According to MACE-MPA-0 (machine-learned potential), Ta₄CoNiAl₆ [P2/m] has an energy of mixing from Ta2NiAl3 and Ta2CoAl3 in the R-3m structure of 0.874 meV/atom.